When a single Ru adatom on Cu(111) with Ag in a quarter of its top layer is calculated with transition-state theory on PBEsol with r²SCAN+rVV10's prefactor (remark: not checked against measurements; the added element's arrangement is assumed; the prefactor is assumed, and may be tenfold off), the Γ_ex per path for adatom exchange with a surface atom at 25 °C is 0.0092 s⁻¹, the Γ_ex per path for adatom exchange with a surface atom at 100 °C is 7.5 s⁻¹, the Γ_ex per path for adatom exchange with a surface atom at 250 °C is 16000 s⁻¹ and the Γ_ex per path for adatom exchange with a surface atom at 400 °C is 1.1e+06 s⁻¹. When an isolated Ru adatom on Ta(110) with 25% Au in the top layer is calculated with transition-state theory on r²SCAN+rVV10 (remark: not checked against measurements; the added element's arrangement is assumed; the prefactor is assumed, and may be tenfold off), the Γ_ex per path for adatom exchange with a surface atom at 25 °C is 0.018 s⁻¹, the Γ_ex per path for adatom exchange with a surface atom at 100 °C is 12 s⁻¹, the Γ_ex per path for adatom exchange with a surface atom at 250 °C is 21000 s⁻¹ and the Γ_ex per path for adatom exchange with a surface atom at 400 °C is 1.3e+06 s⁻¹. When a single Ru adatom on Mo(110) with Ga in a quarter of its top layer is calculated with transition-state theory on PBEsol with r²SCAN+rVV10's prefactor (remark: not checked against measurements; the added element's arrangement is assumed; the prefactor is assumed, and may be tenfold off), the Γ_ex per path for adatom exchange with a surface atom at 25 °C is 0.024 s⁻¹, the Γ_ex per path for adatom exchange with a surface atom at 100 °C is 14 s⁻¹, the Γ_ex per path for adatom exchange with a surface atom at 250 °C is 21000 s⁻¹ and the Γ_ex per path for adatom exchange with a surface atom at 400 °C is 1.2e+06 s⁻¹. We ran transition-state theory on RPBE with r²SCAN+rVV10's prefactor on an isolated Ru adatom on W(110) with 25% Ga in the top layer (remark: not checked against measurements; the added element's arrangement is assumed; the prefactor is assumed, and may be tenfold off) and found that its Γ_ex per path for adatom exchange with a surface atom at 25 °C is 0.00092 s⁻¹, its Γ_ex per path for adatom exchange with a surface atom at 100 °C is 1.1 s⁻¹, its Γ_ex per path for adatom exchange with a surface atom at 250 °C is 3300 s⁻¹ and its Γ_ex per path for adatom exchange with a surface atom at 400 °C is 280000 s⁻¹.